First-principles data

Formula, Symmetry, System, Theory, Remark, Result
Mg₄RbSb₃, P4/mmm, +1% uniaxial strain along [001], AM05, -, "hole mass (harmonic mean over directions) 0.553 m_e; energy relative to the unstrained cell 0.259 meV/atom; uniaxial stress, positive in tension 0.276 GPa"
LaPO₄, I4₁/a, -, DFT-r2SCAN, -, hole mass (harmonic mean over directions) 2.618 m_e
VScMg₂O₆, R3, -, WC, doubtful, hole mass (harmonic mean over directions) 3.304 m_e
Ac2SiI2, P-3m1, "+2% biaxial strain in the (0001) plane, other dimensions held", rMS-RPBEl, -, hole mass (harmonic mean over directions) 0.610 m_e